a 4-atom Bi cluster on monolayer 1T-SnS2 (lowest form found, unreacted with the surface) was studied in rev-vdW-DF2 (remark: the same calculation in r2SCAN+rVV10 missed its lab check), where its Eb = (E_slab + n E_atom − E_cluster/slab)/n equals 2.41 eV and its energy required to break up into separate 2- and 2-atom clusters on the surface equals 2.07 eV. Within rev-vdW-DF2, a cluster of 6 manganese atoms on a silanized, (101)-oriented α-cristobalite SiO2 substrate with 2.4 trimethylsilyloxy and 2.4 OH groups per square nanometre (lowest form found, unreacted with the surface) (remark: the same calculation in r2SCAN+rVV10 missed its lab check; may include a change of the surface itself; an atom lies within the surface; rests on an intact structure that is metastable against reacting with the surface; its magnetic state differs between methods) is found to have an Eb = (E_slab + n E_atom − E_cluster/slab)/n of 1.61 eV, an energy required to break up into separate 4- and 2-atom clusters on the surface of 3.70 eV and an energy required to break up into separate 3- and 3-atom clusters on the surface of 3.89 eV. a 2-atom Mn cluster on bare wurtzite ZnO(10-10) (lowest form found, unreacted with the surface) was studied in HSE06+D3(BJ)//r2SCAN+rVV10 (remark: the same calculation in r2SCAN+rVV10 missed its lab check; the program warned about an electronic state), where its Eb = (E_slab + n E_atom − E_cluster/slab)/n equals 2.13 eV.